DFT results

| crystal | method | γ [J/m2] | averaged surface stress [N/m] | distance in Δμ to the closest phase boundary [eV] | seg. energy [eV] |
|---|---|---|---|---|---|
| C impurity in strained Si(001) under I (ε = −4%, Δμ_I = −0.35 eV) | r2SCAN | 0.804 | -0.669 | 0.49 | -0.310 |
| Ge impurity in strained Si(001) under Sb (ε = −4%, Δμ_Sb = −0.42 eV) | r2SCAN | 0.844 | -0.861 | 0.52 | -0.0548 |